We ran LDA + Landauer transport on Ni at the Σ11 [1-10] symmetric tilt grain boundary with (113) boundary plane in fcc Rh (substituting for Rh, 2.78 solute atoms per nm²) (remark: the same calculation in r2SCAN missed its lab check on pure metals' clean boundaries; what a magnetic solute adds depends strongly on the functional; the functionals differ on the solute's moment; may not be converged; its magnetic state is unsure) and found that its RA of the spin-up channel alone is 0.472 fΩ m² and its spin-down RA product is 0.472 fΩ m².

We ran PBEsol + Landauer transport on Mn at the Σ13 (320)[001] symmetric tilt grain boundary in fcc Cu (substituting for Cu, 4.34 solute atoms per nm²) (remark: the same calculation in r2SCAN missed its lab check on pure metals' clean boundaries; what a magnetic solute adds depends strongly on the functional; may not be converged) and found that its RA of the spin-up channel alone is 0.292 fΩ m² and its spin-down RA product is 0.849 fΩ m².

When Mn substituting for Ru at the Σ3 (112)[1-10] symmetric tilt grain boundary in CsCl-type RuAl (1.15 solute atoms per nm²) is calculated with PBEsol + Landauer transport (remark: the same calculation in r2SCAN missed its lab check on pure metals' clean boundaries; what a magnetic solute adds depends strongly on the functional; may not be converged), the RA of the spin-up channel alone is 1.44 fΩ m² and the spin-down RA product is 1.59 fΩ m².

We ran r2SCAN + Landauer transport on Co at the symmetric (11-22)[1-100] tilt GB in Ru (hcp) (substituting for Ru, 4.23 solute atoms per nm²) (remark: this method missed its lab check on pure metals' clean boundaries; the functionals differ widely on the added resistance; what a magnetic solute adds depends strongly on the functional; the functionals differ on the solute's moment; may not be converged) and found that its RA of the spin-up channel alone is 1.10 fΩ m² and its spin-down RA product is 0.883 fΩ m².